Simulation summary

With DFT-PBEsol, we obtain for a (100) thin film of Y2Ge3N4O3 (thickness t ≈ 8 Å (ordered-cell indices), P substitution at the outermost N sites) an average nearest-neighbor distance of 1.928 angstrom, a z_max − z_min of the atomic positions of 7.971 angstrom and a distance from a substituted site to the nearest host atom in the film of 2.335 angstrom. With vdW-DF2, we obtain for Ag substituting for In in LaZnIn in P63mc (1 in 8) an average DOS within approximately ±0.4 eV of the Fermi level of 0.581 states/eV per atom. Calculations on the (100) surface of YRh2B2C in I4/mmm (9.4 Å film) with DFT-r2SCAN yield an average nearest-neighbor distance of 1.885 angstrom, a distance between the top and bottom atomic planes of the slab of 7.617 angstrom and a separation of the closest pair of atoms of 1.451 angstrom. With PBEsol+DMFT, we obtain for O(N) (site 1 of 7) in Hf3Ti4N7 in R3m (doped with 14.3% oxygen) a maximum dynamically screened moment of a d shell in the paramagnetic state of 0.212 μB and a max. d-shell μ_inst of 1.494 μB.